First-principles data

Q: What does rev-vdW-DF2 give for Zn in place of one Ti atom 4.2 Å below the TiN(100) surface?
A: The height of Zn above the clean surface's top atoms is -4.28 Å, the displacement of Zn from the lattice site is 0.03 Å, the distance from Zn to the nearest N is 2.13 Å, the Bader charge of Zn is 1.13 e and the largest displacement of a host atom is 0.07 Å.